DFT results

Calculations on VTe2 (space group C2/m) with r2SCAN+rVV10 yield a density of 6.55 g/cm3, a decomposition energy (negative if stable) of 99 meV per atom, a cohesive energy Ec of 3.76 eV atom⁻¹ and a DOS at the Fermi level of 0.47 per eV per atom.

Calculations on TiGe2O6 (space group Pbcn, no. 60) with r2SCAN meta-GGA yield a formation energy of -2.3 eV atom⁻¹.